{"compound": "regular Hf-O bond near the interface of orthorhombic Hf0.5Zr0.5O2(100) on amorphous SiO2", "system": "0.2 Å into the orthorhombic Hf0.5Zr0.5O2 from interface 1, total charge 0, reaction: among the atoms of Hf-O + HF, a step that breaks Zr-O, Hf-O, Hf-O, Hf-O, Si-O and F-H and forms Zr-O, Hf-O, Hf-O, Si-F and O-H", "method": "r2SCAN + harmonic transition-state theory", "remark": "one path at one site in one model; a more direct path may be much lower; an end point may not be fully relaxed; only H's modes are counted, with one too many at the saddle; no tunnelling; not checked against measurements", "KIE (kH/kD) of the forward reaction at 125 °C": 2.1, "KIE (kH/kD) of the forward reaction at 400 °C": 1.6}
{"compound": "the reaction Ni(acac)2* → Ni(acac)* + acac* on Ni/Si-terminated NiSi(111) precovered with 2.6 N(CH3)2 per nm²", "system": "1.54 nm² cell, acac: acetylacetonate", "method": "harmonic transition-state theory on r2SCAN+rVV10//rev-vdW-DF2", "remark": "the same calculation in rev-vdW-DF2 missed its lab check on clean surfaces' barriers; the layer rearranges into a higher form than its reference, and a lower one may exist; a lower path may have been missed; any barrier to entering the layer is left out; may be too fast, as any rise to the separated fragments isn't counted; DFT didn't follow the whole path", "log10 of the reactive sticking coefficient at 300 °C, neglecting site blocking by the layer": 0.0}
{"compound": "the reactant complex of the gas-phase protolysis B(CH3)3 + CH3CH2OH → B(CH3)2(OCH2CH3) + CH4", "system": "singlet", "method": "PBE0-D3(BJ)//ωB97X-D3(BJ)", "remark": "not checked against measurements", "ΔH(298 K) relative to separated reactants [kJ/mol]": -21.2}
{"compound": "diamond-cubic Ge", "space_group": "Fd-3m", "system": "N on Ge's site next to interstitial O, at the measured lattice, charge 0, C1 symmetry, local vibrational mode: the 4th highest of 4", "method": "r²SCAN", "remark": "the cell may be too small", "harmonic wavenumber [cm-1]": 433, "harmonic vibrational frequency with ¹⁸O substituted for ¹⁶O at the defect O atom [cm-1]": 420, "harmonic vibrational frequency with the defect's ¹⁴N replaced by ¹⁵N [cm-1]": 432}
{"compound": "interstitial O near the polar-face SiO2/4H-SiC interfaces, model 3", "system": "5.6 Å inside 4H-SiC at interface 1 with SiO2 (Si face, (0001)), bonds to 1 C plus 2 Si in the +2 charge state and to 4 Si in the -2 charge state", "method": "HISS", "remark": "one site in one model; shallow levels aren't counted; its depth differs with its charge", "stable charge state at the VBM of 4H-SiC [e]": 1, "stable charge state at the CBM of 4H-SiC [e]": -2}
{"compound": "Ga7AlAs8", "space_group": "F-43m", "system": "interstitial Mn, an ordered alloy, with the pure elements as reservoirs", "method": "rev-vdW-DF2 with HSE06 band edges", "remark": "a lower state may be missing; not checked against measurements", "midgap formation energy [eV]": 2.14, "q minimizing the formation energy E_f(q) at EF = Eg/2 above the VBM [e]": 2}
{"compound": "gaseous Cl2O", "system": "name: dichlorine monoxide", "method": "binary-encounter-Bethe (BEB) theory on G0W0 levels//ωB97X-D3(BJ)", "remark": "not checked against measurements", "energy of the electron-impact ionisation cross-section maximum [eV]": 78}
{"compound": "fluorinated anatase TiO2(101), with 10.3 F per nm²", "system": "reaction Ti* + F* + Ga(NMe2)3(g) → Ti(NMe2)* + GaF(NMe2)2(g) at a top Ti atom (originally bonded to 4 O and 2 F), 1.16 nm² cell", "method": "HSE06-D3(BJ)//r2SCAN+rVV10", "remark": "not checked against measurements", "reaction energy of the ligand uptake step [eV]": -0.45}